{"formula": "CsNa2TlHfO4", "sg": "Ima2", "xc": "r2SCAN+rVV10", "remark": "with most of the surface rearranged", "Wulff-shape surface energy Σγ_hkl A_hkl/ΣA_hkl [J m-2]": 0.43, "flatness of the minimum-surface-energy crystal shape": 1.17}
{"formula": "monoclinic Cd2ScTaO6", "sg": "P21/c, monoclinic", "case": "V(O)[0], O-rich limit", "xc": "r2SCAN meta-GGA", "ΔE_f [eV]": 4.89}
{"formula": "NiSeS", "sg": "Imma", "xc": "r2SCAN meta-GGA", "ΔE_f [eV/atom]": -0.32}
{"formula": "orthorhombic Sr2Mn2O5", "sg": "Pbam, orthorhombic", "xc": "r2SCAN meta-GGA", "ΔE_f [eV/atom]": -2.64}
{"formula": "monoclinic Li3Ca2PN4(201) slab", "sg": "P21/m, monoclinic", "xc": "r2SCAN meta-GGA", "surface energy γ [J m-2]": 0.91}
{"formula": "orthorhombic B2AsP", "sg": "Pmc21, orthorhombic", "xc": "r2SCAN+rVV10", "ΔE_f [eV/atom]": -0.28}
{"formula": "trigonal LiMo10N12", "sg": "P-31m, trigonal", "xc": "r2SCAN meta-GGA", "V/N [Å^3/atom]": 10.1}
{"formula": "trigonal Al35Si2P35", "sg": "P3m1, trigonal", "xc": "r2SCAN meta-GGA", "magnetic moment [Bohr magnetons per atom]": 0.00}
{"formula": "Mg3VS4", "sg": "R-3m", "case": "neutral V vacancy, V-rich", "xc": "r2SCAN+rVV10", "ΔE_f [eV]": 1.66}
{"formula": "rhombohedral Ti2FeCo3", "sg": "R-3m, rhombohedral", "xc": "r2SCAN meta-GGA", "V/N [Å^3/atom]": 12.7}
{"formula": "monoclinic Co2Ga4O9", "sg": "C2/m, monoclinic", "xc": "r2SCAN+U", "V/N [Å^3/atom]": 10.0}
{"formula": "MgCuAl2GeAs3S2", "sg": "C222", "xc": "r2SCAN meta-GGA", "magnetic moment [Bohr magnetons per atom]": 0.00}
{"formula": "tetragonal CaCoSi(001) slab", "sg": "P4/nmm, tetragonal", "xc": "r2SCAN meta-GGA", "workfunction [eV]": 2.26}
{"formula": "trigonal Ba3MgZn2O6", "sg": "P3112, trigonal", "xc": "r2SCAN meta-GGA", "shear elastic modulus [GPa]": 39, "Young's modulus (Y) [GPa]": 102}
{"formula": "cubic Ru2ZrAl", "sg": "Fm-3m, cubic", "xc": "HSE06 hybrid DFT", "volumetric mass density [g/cm3]": 8.79, "ΔE vs. competing phases [meV per atom]": 11}
{"formula": "Sr3LaAl8", "sg": "Pmma", "case": "interstitial N", "xc": "r2SCAN meta-GGA", "E_b of one added N atom [eV]": 1.87, "relaxation volume Ω_rel of an interstitial nitrogen atom [Å³]": 9.3, "net cell magnetic moment change ΔM for one added N atom [μB]": -1.68}
{"formula": "trigonal Ca4Ta2O9", "sg": "P-3c1, trigonal", "xc": "r2SCAN meta-GGA", "ΔE_f [eV/atom]": -3.33}
{"formula": "orthorhombic Zr3V2MnGe3", "sg": "Pmmn, orthorhombic", "xc": "r2SCAN meta-GGA", "maximum atomic magnetic moment μ_max [μB]": 3.38, "spontaneous magnetization [T]": 0.00, "unsigned degree of spin polarisation at E_F [%]": 0.00, "magnetic energy difference ΔE = E_other − E_FM (lowest-energy other order) [meV per magnetic atom]": -140}
{"formula": "cubic BaLa2O4", "sg": "Fd-3m, cubic", "xc": "r2SCAN meta-GGA", "V/N [Å^3/atom]": 20.6}
{"formula": "trigonal NiHf8C4S8", "sg": "P3m1, trigonal", "xc": "DFT (PBEsol)", "remark": "the magnetic order is undecided", "magnetic moment [Bohr magnetons per atom]": 0.02}
{"formula": "monoclinic HgCdP4", "sg": "P21/c, monoclinic", "xc": "r2SCAN+rVV10", "magnetic moment [Bohr magnetons per atom]": 0.00}
{"formula": "orthorhombic barium metasilicate", "xc": "HSE06 hybrid DFT", "computed E_g^dir [eV]": 6.50, "bandgap calculated with spin–orbit coupling (SOC) [eV]": 6.37}
{"formula": "InNbW3Se8", "sg": "P63/mmc", "xc": "r2SCAN meta-GGA", "B_0 [GPa]": 36}
{"formula": "cubic MgAuAl(110) slab", "sg": "F-43m, cubic", "xc": "r2SCAN meta-GGA", "workfunction [eV]": 4.01}